Simulation summary

With r2SCAN, we obtain for hexagonal Ti3MnRu2Al3 (P-62m) an average Ti Bader charge of 1.21 e, an average Mn Bader charge of -2.11 e, an average Ru Bader charge of -2.40 e and an average Al Bader charge of 1.09 e.
With r2SCAN, we obtain for cubic Ni8N (Fm-3m) an average Ni Bader charge of 0.14 e and an average N Bader charge of -1.12 e.
Calculations on tetragonal Sn5As4S (I4/mmm) with r2SCAN yield an average Sn Bader charge of 0.80 e, an average As Bader charge of -0.74 e and an average S Bader charge of -1.03 e.
Calculations on tetragonal HfPd6Sb (P4/mmm) with r2SCAN yield an average Hf Bader charge of 1.85 e, an average Pd Bader charge of -0.40 e and an average Sb Bader charge of 0.55 e.
With r2SCAN, we obtain for monoclinic Sc6InP2S3 (C2/m) an average Sc Bader charge of 1.63 e, an average In Bader charge of -1.44 e, an average P Bader charge of -1.88 e and an average S Bader charge of -1.53 e.
With r²SCAN+rVV10, we obtain for orthorhombic SbAsSe3 (Pnma) an average Sb Bader charge of 0.98 e, an average As Bader charge of 0.64 e and an average Se Bader charge of -0.54 e.
Calculations on tetragonal VCrNi14 (P4/mmm) with r2SCAN yield an average V Bader charge of 1.16 e, an average Cr Bader charge of 0.86 e and an average Ni Bader charge of -0.14 e.
With r2SCAN, we obtain for tetragonal Sc2Mn5AlB2 (P4/mbm) an average Sc Bader charge of 1.47 e, an average Mn Bader charge of -0.14 e, an average Al Bader charge of 0.19 e and an average B Bader charge of -1.22 e.
With r2SCAN, we obtain for tetragonal La2Pt3ZnGa4 (P-4m2) an average La Bader charge of 1.64 e, an average Pt Bader charge of -1.44 e, an average Zn Bader charge of -0.03 e and an average Ga Bader charge of 0.27 e.
With r2SCAN, we obtain for rhombohedral Na8CeSi6O18 (R-3m) an average Na Bader charge of 0.89 e, an average Ce Bader charge of 2.49 e, an average Si Bader charge of 3.32 e and an average O Bader charge of -1.64 e.
Calculations on HfCu2Zn2 (Pmmn) with r2SCAN yield an average Hf Bader charge of 1.39 e, an average Cu Bader charge of -0.49 e and an average Zn Bader charge of -0.21 e.
With r2SCAN, we obtain for rhombohedral KCN (R3m) an average K Bader charge of 0.87 e, an average C Bader charge of 0.70 e and an average N Bader charge of -1.57 e.